First-principles data

[GGA-PBEsol] BaCdBiH [P4/nmm]: reflectance at 589 nm = 47.55 %, refractive index at 589 nm = 4.656, extinction coefficient at 589 nm = 1.875, refractive index at 193 nm = 0.885, extinction coefficient at 193 nm = 1.639
[DD-r²SCANH] ordered Sc0.25Ga0.25In0.25Al0.25N [P1], 2/2 superlattice: reflectance at 589 nm = 15.60 %, refractive index at 589 nm = 2.305, extinction coefficient at 589 nm = 0.000, refractive index at 193 nm = 2.998, extinction coefficient at 193 nm = 1.260
[r²SCAN] ZrTiTe2 [P-6m2], 2 + 2 superlattice: reflectance at 589 nm = 45.08 %, refractive index at 589 nm = 3.327, extinction coefficient at 589 nm = 2.346, refractive index at 193 nm = 1.820, extinction coefficient at 193 nm = 2.192
[GGA-PBEsol] ordered Ba0.5Ca0.5Ag2 [Pmma], 2/2 superlattice: reflectance at 589 nm = 65.97 %, refractive index at 589 nm = 1.546, extinction coefficient at 589 nm = 3.419, refractive index at 193 nm = 0.907, extinction coefficient at 193 nm = 1.393
[OFR2] Ti4Mn3Rh [P4/mmm]: reflectance at 589 nm = 58.31 %, refractive index at 589 nm = 4.676, extinction coefficient at 589 nm = 3.557, refractive index at 193 nm = 0.758, extinction coefficient at 193 nm = 2.491
[LAK] Mn2CoGa [F-43m] (remark: doubtful: the run may have ended in a false, metastable or unconverged electronic or spin state): reflectance at 589 nm = 44.16 %, refractive index at 589 nm = 2.563, extinction coefficient at 589 nm = 2.380, refractive index at 193 nm = 1.545, extinction coefficient at 193 nm = 1.800
[GGA-PBEsol] Al4N2PAs [Amm2]: reflectance at 589 nm = 22.22 %, refractive index at 589 nm = 2.742, extinction coefficient at 589 nm = 0.315, refractive index at 193 nm = 2.244, extinction coefficient at 193 nm = 2.437
[SCAN] CdSnSe [Cmme]: reflectance at 589 nm = 60.05 %, refractive index at 589 nm = 4.312, extinction coefficient at 589 nm = 3.867, refractive index at 193 nm = 0.639, extinction coefficient at 193 nm = 1.633
[GGA-PBEsol] trigonal barium disilicide: reflectance at 589 nm = 43.90 %, refractive index at 589 nm = 3.191, extinction coefficient at 589 nm = 2.277, refractive index at 193 nm = 0.989, extinction coefficient at 193 nm = 2.239
[GGA-PBEsol] CeZrS4 [P4/mmm], 1/1 superlattice: reflectance at 589 nm = 43.51 %, refractive index at 589 nm = 2.984, extinction coefficient at 589 nm = 2.293, refractive index at 193 nm = 2.047, extinction coefficient at 193 nm = 1.902
[r²SCAN] ZrTaNbN [P21/m], 2 + 2 superlattice: reflectance at 589 nm = 56.55 %, refractive index at 589 nm = 2.558, extinction coefficient at 589 nm = 3.300, refractive index at 193 nm = 1.672, extinction coefficient at 193 nm = 2.473
[r²SCAN-L] Sr4CdInSi2 [Pmm2], 1/1 superlattice: reflectance at 589 nm = 44.01 %, refractive index at 589 nm = 2.720, extinction coefficient at 589 nm = 2.365, refractive index at 193 nm = 0.995, extinction coefficient at 193 nm = 1.553
[r²SCAN] tetragonal BaTiO3 [P4mm]: reflectance at 589 nm = 19.00 %, refractive index at 589 nm = 2.545, extinction coefficient at 589 nm = 0.000, refractive index at 193 nm = 1.893, extinction coefficient at 193 nm = 0.747 [observed: refractive index 2.4 (perovskite)]
[r²SCAN] ordered Hg0.75Zn0.25S0.5Te0.5 [P3m1]: reflectance at 589 nm = 28.72 %, refractive index at 589 nm = 3.200, extinction coefficient at 589 nm = 0.563, refractive index at 193 nm = 1.920, extinction coefficient at 193 nm = 1.917
[WC] ZrRhPdAg [Pmmm]: reflectance at 589 nm = 63.76 %, refractive index at 589 nm = 5.751, extinction coefficient at 589 nm = 4.231, refractive index at 193 nm = 1.185, extinction coefficient at 193 nm = 2.030
[LAK] Mg2TiVIr2Zn2 [P-4m2], 1 + 1 superlattice: reflectance at 589 nm = 59.49 %, refractive index at 589 nm = 3.506, extinction coefficient at 589 nm = 3.783, refractive index at 193 nm = 1.134, extinction coefficient at 193 nm = 2.091
[OFR2] XA-type Fe2CoSi: reflectance at 589 nm = 62.56 %, refractive index at 589 nm = 3.430, extinction coefficient at 589 nm = 4.126, refractive index at 193 nm = 2.050, extinction coefficient at 193 nm = 1.998
[GGA-PBEsol] ZnGaPO [Pmc21]: reflectance at 589 nm = 25.76 %, refractive index at 589 nm = 2.926, extinction coefficient at 589 nm = 0.594, refractive index at 193 nm = 1.877, extinction coefficient at 193 nm = 2.215
[TM] TaNbPd [P4/mbm], 1/1 superlattice: reflectance at 589 nm = 61.48 %, refractive index at 589 nm = 3.162, refractive index at 193 nm = 1.367, extinction coefficient at 193 nm = 2.090
[rMS-RPBEl] FeRuSi4 [Pmma], 2 + 2 superlattice: reflectance at 589 nm = 42.49 %, refractive index at 589 nm = 3.989, extinction coefficient at 589 nm = 1.690, refractive index at 193 nm = 2.534, extinction coefficient at 193 nm = 3.087
[GW (G₀W₀@HSE06)] cubic lanthanum aluminate: reflectance at 589 nm = 11.32 %, refractive index at 589 nm = 2.014, extinction coefficient at 589 nm = 0.000 [observed: LaAlO3 (R-3c): refractive index 2 (single crystal, at 611 nm)]
[DFT-LDA] SrAuAs [P6_3/mmc]: reflectance at 589 nm = 49.53 %, refractive index at 589 nm = 3.757, extinction coefficient at 589 nm = 2.674, refractive index at 193 nm = 1.633, extinction coefficient at 193 nm = 1.623
[GGA-PBEsol] Sc2Ti2GaGe [P4mm], 1/1 superlattice: reflectance at 589 nm = 53.11 %, refractive index at 589 nm = 2.917, extinction coefficient at 589 nm = 3.089, refractive index at 193 nm = 1.760, extinction coefficient at 193 nm = 2.416
[GGA-PBEsol] Nb5V5Pd2 [Pmmm], 1/1 superlattice: reflectance at 589 nm = 62.08 %, refractive index at 193 nm = 0.851, extinction coefficient at 193 nm = 2.423